DFT results

| Crystal | Symmetry | Case | Method | Result |
|---|---|---|---|---|
| CoF4Mg | Cmmm | - | PET-OMat-S (machine-learned potential) | bulk modulus B0 96 GPa |
| SnGeSi12 | R3m | -1.5% biaxial strain in the (0001) plane | PET-MAD-S 1.6 (machine-learned potential) | volume per atom 21 Å³/atom |
| Li2N2Sn | P-3m1 | - | r2SCAN+rVV10 | computed min. direct gap 2.818 eV |
| TlCl | Fm-3m | +1.5% shear strain between [110] and [001] | revPBE | E(ε) − E(0) 0.126 meV/atom; shearing stress 0.072 GPa |